HSE predicts that Rb substituting for K in K2TiO3 (space group Cmcm) (1 in 12) has a computed widest gap near the Fermi level of 5.288 eV and a computed gap between filled and empty levels of 5.288 eV.

GGA-PBEsol gives a neutral C vacancy in Ti6CO2 (space group Pnnm) (36-atom cell, from the pure elements) a formation energy of 1.96 eV.

r2SCAN+rVV10 gives NbW3Co8 (space group P-4m2) (remark: doubtful: it includes the strain energy of another functional's geometry) an energy of mixing from NbCo2 and WCo2 in the Fd-3m structure of -18.89 meV/atom.

r²SCAN gives In-site Mg (Mg_In) (site 2 of 3) in As₂In₃P (space group P2₁) (1/12 substitution) a substitution energy of 0.10 eV.